Simulation summary

Si(100)-(2×1) surface with every surface dimer terminated by one H per atom, etch step H2O2(g) → H2O (near the surface, with no covalent bond to it) + O (on the site's own Si and its neighbour Si), with the surface's Si-Si (the named bond) parted (the first reaction of H2O2 near the Si-Si dimer bond of (*Ge)(*Si)(*SiH)SiH; Ge in place of one of the site's Si neighbours), 1.18 nm² supercell / transition-state theory on rev-vdW-DF2//r2SCAN+rVV10 (remark: r2SCAN+rVV10 missed its lab check on barriers; another bond may react more easily) / log10 of the rate of crossing the barrier in s⁻¹ (from the gas at 1 Torr, per free site, 25 °C): -3.8 / log10 of the rate of crossing the barrier in s⁻¹ (from the gas at 1 Torr, per free site, 250 °C): -1.1 / log10 of the rate of crossing the barrier in s⁻¹ (from the gas at 1 Torr, per free site, 600 °C): 0.6 / log10 of the rate constant of crossing the barrier in s⁻¹ (from the adsorbed state, 25 °C): 3.1 / log10 of the rate constant of crossing the barrier in s⁻¹ (from the adsorbed state, 250 °C): 6.9
amorphous SiO2 with 1.4 free OH per nm², etch step (*O)3SiF + H2O(g) → (*O)2SiF(OH) + *OH (H2O breaking the Si-O back bond), at the Si that starts bonded to F at 1.58, O at 1.62, O at 1.64 and O at 1.66 Å, whose 1.66 Å bond breaks, 1.45 nm² cell / transition-state theory on RPBE//r2SCAN+rVV10 (remark: r2SCAN+rVV10 missed its lab check on barriers; a higher saddle may lie on the way; one patch of a glass that a learned potential made; one site of one small amorphous model; the surface is metastable, as it has a lower form) / log10 of the rate of crossing the barrier in s⁻¹ (from the gas at 1 Torr, per free site, 250 °C): -4.5 / log10 of the rate of crossing the barrier in s⁻¹ (from the gas at 1 Torr, per free site, 600 °C): -1.9